Compound; Case; Theory; Remark; ΔE‡ from the separately adsorbed reactants [eV]
reaction Rh(chd)* + O* → Rh* + cyclo[CH(O)CHCH2CH2CHCH]* on Rh(211); chd: 1,3-cyclohexadiene; optB88-vdW//rev-vdW-DF2; "the same calculation in rev-vdW-DF2 missed its lab check; the barrier may be too low, as DFT didn't follow the whole path"; 2.55
cyclo[C(CHCH)CHCHCHCHCH]_ad + O_ad → cyclo[C(CHCH)CCHCHCHCH]_ad + OH_ad on the (10-15) surface of Ru; -; optB88-vdW//rev-vdW-DF2; the same calculation in rev-vdW-DF2 missed its lab check; 1.78
the reaction MoH2Cp2* + O* → MoH2(Cp)* + cyclo[CH(O)CHCHCHCH]* on Mo(321); -; r²SCAN+rVV10//rev-vdW-DF2; "the same calculation in rev-vdW-DF2 missed its lab check; only an estimate, as no saddle converged"; 2.56